amorphous SiO<sub>2</sub> with an areal fluorine density of 4.1 atoms/nm², etch step (*O)SiF3 + CHF3(g) → *OCHF2 + SiF4(g) (CHF3 breaking the last Si-O back bond; once the site has reacted with 1 HF), scission of the 1.61 Å bond at the Si with starting bonds Si-F 1.56, 1.57, 1.57 Å and Si-O 1.61 Å, in-plane cell area 1.45 nm² / rev-vdW-DF2//r2SCAN+rVV10 (remark: not checked against measurements; one patch of a glass that a learned potential made; one site of one small amorphous model; the surface is metastable, as it has a lower form) / adsorption energy before reaction (negative if bound) -0.16 eV / reaction energy (from the separated reactants to the separated products) -0.07 eV / reaction energy (from the separated reactants to the separated products, at the best site found) -0.15 eV / reaction energy (from the separated reactants to the adsorbed products, before desorption) -0.23 eV / desorption energy of the gaseous product 0.15 eV